Calculated properties

With transition-state theory on r²SCAN+rVV10 (no better than guessing on published processes), we obtain for the initial uptake of HfCl4 after the inhibitor thiophene (100 Pa; a full layer wherever it stays) on bare W(110) versus amorphous SiO2 with 4.1 OH per nm² (precursor at 10 Pa) (remark: this method missed its lab check on sticking probabilities; first steps on ideal surfaces, not a film's selectivity; one patch of a glass that a learned potential made; the limits are for a further step that takes 1 s or no time; the slab has a lower form; this approach missed its lab check on selectivity; uptake on W(110) is rough) a lower limit of log10 of the uptake-rate ratio W(110)/SiO2 at 150 °C of -11.1, a lower limit of log10 of the uptake-rate ratio W(110)/SiO2 at 250 °C of -12.4, a lower limit of log10 of the uptake-rate ratio W(110)/SiO2 at 350 °C of -13.3, a log10(uptake rate on W(110) / uptake rate on SiO2) at 150 °C, upper limit of 0.0, a log10(uptake rate on W(110) / uptake rate on SiO2) at 250 °C, upper limit of -0.1 and a log10(uptake rate on W(110) / uptake rate on SiO2) at 350 °C, upper limit of -0.4.